DFT results

We ran PBEsol+DMFT on ScFeSb [P63mc] and found that its largest local d moment surviving at long times in the paramagnet is 1.415 Bohr magnetons, its largest instantaneous d-shell magnetic moment is 2.079 Bohr magnetons and its effective mass enhancement is 3.522.
When La2Rh4PdAs3 [P-4m2, no. 115] is calculated with PBEsol+DMFT, the largest local d moment surviving at long times in the paramagnet is 0.048 Bohr magnetons, the largest instantaneous d-shell magnetic moment is 1.211 Bohr magnetons and the effective mass enhancement is 1.075.
When MnPd5Si [P4/mmm, no. 123] ((001) plane strained biaxially by +1.2%) is calculated with PBEsol+DMFT, the largest local d moment surviving at long times in the paramagnet is 4.138 Bohr magnetons and the largest instantaneous d-shell magnetic moment is 4.216 Bohr magnetons.
When TaRuCoNi [Pmmm, no. 47] is calculated with PBEsol+DMFT, the largest local d moment surviving at long times in the paramagnet is 0.445 Bohr magnetons, the largest instantaneous d-shell magnetic moment is 1.497 Bohr magnetons and the effective mass enhancement is 1.585.
When Fe4IrRhSi2 [P-4m2, no. 115] is calculated with PBEsol+DMFT, the largest local d moment surviving at long times in the paramagnet is 2.559 Bohr magnetons and the largest instantaneous d-shell magnetic moment is 2.761 Bohr magnetons.
When CoPd2PtS6 [R-3, no. 148] is calculated with PBEsol+DMFT, the largest local d moment surviving at long times in the paramagnet is 0.330 Bohr magnetons, the largest instantaneous d-shell magnetic moment is 1.416 Bohr magnetons and the effective mass enhancement is 1.187.
We ran PBEsol+DMFT on bcc cobalt and found that its largest local d moment surviving at long times in the paramagnet is 1.180 Bohr magnetons, its largest instantaneous d-shell magnetic moment is 1.725 Bohr magnetons and its effective mass enhancement is 3.829.
We ran PBEsol+DMFT on SrRu2Ga2 [I4/mmm, no. 139] and found that its largest local d moment surviving at long times in the paramagnet is 0.308 Bohr magnetons, its largest instantaneous d-shell magnetic moment is 1.525 Bohr magnetons and its effective mass enhancement is 1.343.
When Mn4CoPtNi4 [P4/m, no. 83] is calculated with PBEsol+DMFT (remark: not the ground state), the largest local d moment surviving at long times in the paramagnet is 3.377 Bohr magnetons and the largest instantaneous d-shell magnetic moment is 3.576 Bohr magnetons.
We ran PBEsol+DMFT on Co3AgAl4 [Im-3m, no. 229] and found that its largest local d moment surviving at long times in the paramagnet is 0.314 Bohr magnetons, its largest instantaneous d-shell magnetic moment is 1.352 Bohr magnetons and its effective mass enhancement is 1.634.
When W2FeB2 [P4/mbm] is calculated with PBEsol+DMFT, the largest local d moment surviving at long times in the paramagnet is 1.381 Bohr magnetons and the largest instantaneous d-shell magnetic moment is 2.068 Bohr magnetons.
We ran PBEsol+DMFT on LuVNO [P4/mmm, no. 123] ((001) plane strained biaxially by +1.5%) and found that its largest local d moment surviving at long times in the paramagnet is 2.827 Bohr magnetons and its largest instantaneous d-shell magnetic moment is 2.931 Bohr magnetons.